Computed values

lead diselenide [I4/mcm, no. 140]
functional: r2SCAN+rVV10
calculated density: 7.56 g/cm³
decomposition energy (negative if stable): 31 meV/atom
cohesive energy: 3.25 eV/atom
total density of states (TDOS) at EF: 0.01 per eV per atom

LiRhSi [P4/nmm]
functional: r2SCAN meta-GGA
calculated density: 4.74 g/cm³
cohesive energy: 4.59 eV/atom
total density of states (TDOS) at EF: 0.194 per eV per atom

NaCaCrH6 [F-43m]
functional: r2SCAN meta-GGA
calculated density: 2.13 g/cm³
decomposition energy (negative if stable): -11 meV/atom
cohesive energy: 2.66 eV/atom

CuGeLi [F-43m, no. 216]
functional: r2SCAN meta-GGA
calculated density: 5.19 g/cm³
decomposition energy (negative if stable): 178 meV/atom
cohesive energy: 3.18 eV/atom
total density of states (TDOS) at EF: 0.40 per eV per atom